Calculated properties

| Compound | Case | Method | Remark | Result |
|---|---|---|---|---|
| amorphous HfO2 with 6.7×10¹⁴ OH/cm² | reaction Hf(NMe2)4 → HfC8H24N4(H)* (in which the surface's O-H bond parts, with what it took from the surface in brackets; Hf(NMe2)4 = tetrakis(dimethylamido)hafnium) at a full inhibitor layer of bis(dimethylamino)dimethylsilane (bound by SiMe2(NMe2)2 + H* → SiC4H12N* + C2H7N; 1.7 per nm²), less one molecule per cell,, in-plane cell area 1.19 nm² | rev-vdW-DF2//r2SCAN+rVV10 | not checked against measurements; one patch of a glass that a learned potential made; other bonds change too | transition-state energy referenced to the reactants at infinite separation -1.08 eV; transition-state energy difference between the inhibited and uninhibited surfaces (inhibited − uninhibited, each at its best site) 0.79 eV; ΔE, separated reactants → adsorbed products -2.69 eV |
| Ru(0001) (clean surface) | reaction AlMe2(OiPr) → AlMe(OiPr)* + Me* (AlMe2(OiPr) = isopropoxodimethylaluminium) at a full inhibitor layer of acetic acid (bound by AcOH → C2H3O2* + ½ H2; 7.6 per nm²), less one molecule per cell,, in-plane cell area 1.57 nm² | rev-vdW-DF2//r2SCAN+rVV10 | not checked against measurements; from a constrained structure, not a true saddle | transition-state energy referenced to the reactants at infinite separation 0.12 eV; E_TS − E_IS, with the adsorbed state as initial state (IS) 0.85 eV |